crystal  case  functional  remark  result
Al(C2H5)Cl2 adsorbed on Al-terminated NiAl(100)  -  rev-vdW-DF2  -  shortest bond from adsorbate Al to surface Al 2.53 Å; shortest bond from adsorbate Cl to surface Al 2.34 Å; Al-C bond length within the adsorbate 1.97 Å; C-C bond length within the adsorbate 1.54 Å; longest Al-Cl bond length within the adsorbate 2.40 Å
near-interfacial In DB backed by one O and two As in the Al₂O₃/InAs(001) heterostructure (In-terminated substrate)  0.5 Å into the InAs from interface 2, the lower cation-terminated (001) face of InAs against Al2O3  DFT-HSE06  one site in one model; one charge is only metastable; a nearby site is lower; a lower state of another sort isn't counted; this method failed its lab check on Si and SiC  vertical level above valence band of InAs (charge 0 to +1) 0.57 eV; relaxation energy after the vertical transition (charge 0 to +1) 0.50 eV; mass-weighted displacement ΔQ between the charge states (+1/0) 7.5 amu^½ Å
amorphous GaZnO_x (Ga/Zn = 1/2)  Ga atom (neighbours O at 1.81, 1.89 and 1.90 Å; H at 1.62 Å; nearest metal Ga at 2.98 Å; 1.62 Å from the defect) at an O vacancy holding one H (charge +1; as H on metal; the missing O was bonded to 1 Ga and 3 Zn; nearest metals Ga at 1.8 Å, Zn at 2.3 Å, Zn at 2.4 Å, Zn at 2.5 Å and Zn at 3.6 Å)  LAK on r2SCAN geometries  such values missed their lab check; a learned potential made the glass; the sign means little, as η is near 1  quadrupole coupling C_Q of ⁷¹Ga 12.2 MHz; field-gradient asymmetry η 0.99
CF2 adsorbed on GaN(0001), with three F for every four top Ga atoms  coverage 0.95 per nm², intact  r2SCAN+rVV10 in VASP  not checked against measurements; the slab has an unscreened polarization field; a bond of the surface opens  adsorption energy (negative if bound) -2.30 eV